Simulation summary

Q: What does r²SCAN+rVV10 give for BiPtCa4O (I4mm)?
A: The Re ε_r at 633 nm wavelength is 13 and the imaginary part of the dielectric function at 633 nm is 3.6.

Q: What does r2SCAN give for Hf2RhAl3 (R-3m)?
A: The total DOS at the Fermi energy calculated with SOC is 0.63 per eV per atom and the cohesive energy with SOC is 5.42 eV/atom.

Q: What does r2SCAN give for Ti5Nb5Si6 (Amm2)?
A: The theoretical density is 5.82 g cm⁻³.

Q: What does r2SCAN give for the 121Sb Mössbauer spectrum of ZnPdSrSb2 (P4/nmm)?
A: The average Mössbauer isomer shift (IS) referenced to InSb is 0.28 mm/s.

Task: estimate the r2SCAN result for PdCo3 (I4/mmm) (remark: metallic, and in good metals electrons carry most of the heat).
Answer: K/μ 2.41, longitudinal elastic wave velocity (v_l) 5.58 km/s, transverse speed of sound 2.88 km/s, mean sound velocity v_m 3.23 km/s, Debye temperature (Θ_D) 419 K and minimum phonon thermal conductivity 1.2 W/(m K)

Task: estimate the r2SCAN result for the 237Np Mössbauer spectrum of NpNa3O4 (Fmmm).
Answer: Np isomer shift relative to NpAl2 -34 mm/s

Q: What does r²SCAN+rVV10 shifted to the HSE06 gap give for ThCuRbTe3 (Cmcm)?
A: The theoretical optical absorption onset relative to E_g is 0.47 eV, the direct optical absorption onset E_onset at 10 μm⁻¹ is 2.77 eV, the absorption coefficient at 589 nm from direct transitions is 0.67 per μm and the ideal solar cell efficiency for a 0.5 μm thick absorber with direct absorption only is 17.2 %.

Task: estimate the r2SCAN result for AlAcF6 (R-3m).
Answer: atomic volume 12 Å^3/atom

Task: estimate the r2SCAN result for Nb2CSe (P63/mmc).
Answer: lightness in the CIE L*a*b* color space 78, CIELAB a* (+ red, − green) 1, b* 16 and chroma (C*_ab) 16

Q: What does r2SCAN give for IrNi3Ge4 (Pm)?
A: The imaginary part of the interband dielectric function at 0.5 eV is 47, the imaginary part of the interband dielectric function at 0.75 eV is 31, the imaginary part of the interband dielectric function at 1 eV is 27, the imaginary part of the interband dielectric function at 1.25 eV is 27, the imaginary part of the interband dielectric function at 1.5 eV is 25 and the imaginary part of the interband dielectric function at 2 eV is 20.

Task: estimate the r2SCAN result for AgMgP (P63/mmc).
Answer: Ag-4d N(E_F) per eV per Ag atom 0.007 and P-3p N(E_F) per eV per P atom 0.026

Q: What does r²SCAN+rVV10 shifted to the HSE06 gap give for In2PaBr4Cl2 (C2/m)?
A: The RI (long-wavelength limit) is 1.96, the ε_inf is 3.83, the real part of the complex refractive index at 589 nm is 2.01, the birefringence Δn at long wavelengths is 0.037, the birefringence Δn at 589 nm is 0.043 and the Abbe number (ν_d) is 26.

Task: estimate the r²SCAN+U result for K2FeP2O8 (P-3).
Answer: average Bader volume of K 19.8 Å^3, average Bader volume of Fe 7.2 Å^3, average Bader volume of P 2.8 Å^3 and average Bader volume of O 15.9 Å^3

Q: What does r2SCAN give for Zn3Ni2Ge (Fd-3m)?
A: The bare conduction-electron plasma energy E_p is 4.83 eV, the negative of the ratio of the real to the imaginary part of the permittivity at 633 nm is 0.12, the solar absorptivity of the opaque material is 39 %, the VLT (10 nm film) is 18 % and the average imaginary part of the interband relative permittivity (800–2500 nm) is 23.

Task: estimate the r2SCAN result for PaK4O5 (P-1).
Answer: total spin magnetic moment with spin-orbit coupling 0.89 μB per formula unit

Task: estimate the r²SCAN+rVV10 result for K2ReBr4F2 (C2/m).
Answer: Re-projected spin moment magnitude from a calculation with spin-orbit coupling 1.34 μ_B

Task: estimate the r²SCAN+rVV10 result for GaGeSe3 (P-31m).
Answer: average electron effective mass 0.13 m_e

Q: What does r2SCAN give for Pd7Mg3P4 (C2/m)?
A: The Re ε_r at 633 nm wavelength is -1.2 and the imaginary part of the dielectric function at 633 nm is 11.

Q: What does r²SCAN+U give for FeCa2O3Cl (P4/nmm)?
A: The ΔE to next VB (same spin) is 0.00 eV.

Task: estimate the r²SCAN shifted to the HSE06 gap result for MnAgIO6 (P312).
Answer: index of refraction at 589 nm for light polarized perpendicular to the c-axis 2.67 and n (E ∥ c, λ = 589 nm) 2.51

Q: What does r2SCAN give for Fe4MoTa (P-3m1)?
A: The enthalpy of formation is 0.0 eV/atom.

Q: What does r²SCAN+rVV10 give for C10H4N2S4 (P21/c)?
A: The S 3p orbital occupancy per atom is 3.7 and the occupied S 3p band centre relative to the VBM is -4.12 eV.

Task: estimate the r2SCAN result for In3Ba9O2 (P-3m1).
Answer: magnetization M 0.2 μ_B/atom

Q: What does r²SCAN+rVV10 give for TaTe2Br6 (P-1)?
A: The hole effective mass along a direction 21° from [110] is 1.6 m_e, the hole effective mass at 14° from the normal to the ab plane is 2.3 m_e and the hole effective mass along a direction 22° from [1−10] is 5.4 m_e.

Task: estimate the r2SCAN result for Na2ZrSe3 (C2/m).
Answer: effective mass of holes in the a direction 0.47 m_e, b-axis hole mass m_h,b 0.65 m_e and hole effective mass m_h* normal to the (001) plane 4.1 m_e

Q: What does r2SCAN give for Ba2Pt3In5 (Ibam)?
A: The D(E_F) is 0.52 per eV per atom.

Q: What does r2SCAN give for Cu4Y4Tl2S9 (C2/m)?
A: The mean net atomic charge of Tl from Bader analysis is 0.66 e, the mean net atomic charge of Y from Bader analysis is 2.00 e, the mean net atomic charge of Cu from Bader analysis is 0.46 e and the mean net atomic charge of S from Bader analysis is -1.24 e.

Q: What does r2SCAN give for Ga2Cu5Ba (Immm)?
A: The zz component of the Ba electric-field-gradient tensor in its principal axis system is -5.21 ×10²¹ V/m², the η of the EFG at Ba is 0.73, the size of the Ba NMR quadrupolar coupling C_Q is 29.7 MHz, the highest nuclear quadrupole resonance frequency of barium is 16.1 MHz, the zz component of the Ga electric-field-gradient tensor in its principal axis system is -6.69 ×10²¹ V/m² and the η of the EFG at Ga is 0.27.

Q: What does r2SCAN give for Y2MgPtO6 (P21/c)?
A: The stiffness coefficient c46 is -4.2 GPa.

Q: What does r2SCAN give for OsSr3NaO6 (R-3c)?
A: The atomic volume is 14 Å^3/atom.

Task: estimate the r2SCAN result for IrMgSc2 (P4/mmm).
Answer: Sc-3d N(E_F) per eV per Sc atom 0.62 and Ir-5d N(E_F) per eV per Ir atom 0.71

Task: estimate the r²SCAN+U result for Mo2La2O7 (Pnnm).
Answer: highest spin moment in any atom-centred sphere 0.85 μ_B and relative energy of the lowest-lying non-altermagnetic spin structure (lowest altermagnet taken as zero) -119 meV per magnetic atom